Simulation summary

| Compound | Symmetry | System | Method | Calculated smallest direct gap [eV] |
|---|---|---|---|---|
| Zn2PI | - | sheet | DFT-PBEsol | 1.090 |
| GeN2OSi | P21, No. 4 | (100) plane strained biaxially by +0.75% | GW (G0W0 from PBEsol) | 5.626 |